Calculated properties

Compound  Symmetry  System  Theory  Remark  Result
orthorhombic MnCd7SeTe7  Pmm2  -  r2SCAN  -  electron effective mass 0.09 m_e
tetragonal MgMnSe2  P4/mmm  pressure: 2.5 GPa  HSE06  not the ground state; doubtful  calculated band gap 1.01 eV
H5NCl2  Imm2  -  PET-OMat-S+D3(BJ) (machine-learned potential)  -  shear modulus (Hill average) 4.42 GPa; Young's modulus (Hill average) 12.09 GPa; Poisson's ratio (Hill average) 0.368
rhombohedral NbCo3  R-3m  -  MACE-MPA-0 (machine-learned potential)  -  lowest optical phonon at the zone centre (negative if imaginary) 96.56 cm⁻¹
tetragonal ZrSnSi2O8  I-4  (001)-plane biaxial strain: +3%, cell clamped out of plane  r2SCAN  -  electron effective mass 0.48 m_e
triclinic C10H24Cu2N4O8  P-1  -  r²SCAN+D3(BJ)  not the ground state  lattice constant a 6.085 Å; lattice constant b 8.180 Å; density 1.899 g/cm³; mean distance to the nearest neighbour 1.182 Å; shortest distance from O to its first shell of neighbours 1.226 Å; longest distance from O to its first shell of neighbours 1.421 Å
rhombohedral Sr2ScIn3O8  R-3m  cell parameters taken from Sr2In3GaO8  DD-r²SCANH  -  calculated band gap 4.88 eV
monoclinic Pt3Al5  C2/m  -  r2SCAN  -  density 9.979 g/cm³; mean distance to the nearest neighbour 2.610 Å; lattice constant a 11.60 Å; lattice constant b 2.848 Å; lattice constant c 9.101 Å; β of the conventional cell 127.1 °
monoclinic Rh4PtNi  Pm  -  r2SCAN  -  volume 13.8 Å³/atom
MnFe2Ni  P4/mmm  +1.6% biaxial strain in the (001) plane  AM05  doubtful  magnetic moment 0.75 μB/atom
Hf6IrCo  I4/mmm  -  r2SCAN  -  density 14.36 g/cm³; mean distance to the nearest neighbour 2.854 Å; lattice constant a 4.558 Å; lattice constant c 14.71 Å; mean distance from the Hf site to its first shell of neighbours 3.102 Å
C26H16Se2  P21/c  -  rVV10  -  bulk modulus 15 GPa
tetragonal Ca2MgPd4Ga3  P-4m2  -  PBEsol  -  volume 18.6 Å³/atom
trigonal Cu2Pt  P-3m1  -  r2SCAN  -  bulk modulus 194 GPa
monoclinic In4GaSb2As3  Cm  (100)-plane biaxial strain: +1%, cell clamped out of plane  PBEsol  -  energy relative to the unstrained cell 1.740 meV/atom; mean in-plane stress, positive in tension 1.200 GPa
trigonal Ga3Al3As4Sb2  P3m1  -  r2SCAN  -  volume 25.0 Å³/atom
tetragonal V4Ru4Zn3Cu  I4mm  -  PBEsol  -  density of states within about 0.4 eV of the Fermi level 0.626 states/eV per atom
hexagonal Ni7Pb  P-6m2  -  GAM  -  magnetic moment 0.41 μB/atom
tetragonal MoAg7  I4/mmm  -  PBEsol  not the ground state  bulk modulus 119 GPa
η-AuSn4  Ccce  (001)-plane biaxial strain: -1%  r2SCAN  -  longest distance from Sn to its first shell of neighbours 3.051 Å; strain normal to the (001) plane 0.786 %
rhombohedral AgBiTe2  R-3m  R-3m starting geometry  LDA  -  density of states within about 0.4 eV of the Fermi level 0.257 states/eV per atom
tetragonal Mn2CuGa  P4/mmm  -  PBEsol  -  density of states within about 0.2 eV of the Fermi level 0.846 states/eV per atom; mean Fermi velocity 2.873 10⁵ m/s; spin polarisation near the Fermi level -36.30 %; largest spin moment on one atom 2.720 μB; magnetocrystalline anisotropy (positive for an easy axis) 0.146 meV/atom; magnetocrystalline anisotropy per volume (positive for an easy axis) 1.891 MJ/m³
orthorhombic InAl3As3Sb  Amm2  -  PBEsol+D3  doubtful: it includes the strain energy of another functional's geometry  formation energy -0.29 eV/atom
monoclinic GaSbO4  C2/m  applied [010]–[001] shear of +0.75%  PBEsol  -  calculated band gap 1.30 eV